DFT results

formula & space group & functional & remark & magnetic moment per atom [Bohr magnetons per atom] \\
\hline
Pr$_{2}$RhGe$_{2}$ & C2/m & DFT (PBE) & 4f moments left out & 0.00 \\
NbCoSn & F-43m & DFT (PBE) & - & 0.00 \\
Ba$_{3}$CeAcO$_{6}$ & P3m1 & r2SCAN meta-GGA & the magnetic order is undecided & 0.09 \\
SrMg$_{4}$SiSb$_{2}$ & R$\bar{3}$m & r2SCAN meta-GGA & - & 0.00 \\
Fe$_{4}$GeN$_{5}$ & P1 & r2SCAN meta-GGA & - & 0.40 \\
Cs2YbMgF6 & Fm-3m & DFT (PBE) & - & 0.00 \\
CsPbF$_{3}$ (cesium lead fluoride) & R3c & HSE06 hybrid DFT & - & 0.00 \\
TlCo$_{2}$PtO$_{6}$ & P312 & r2SCAN meta-GGA & - & 0.00 \\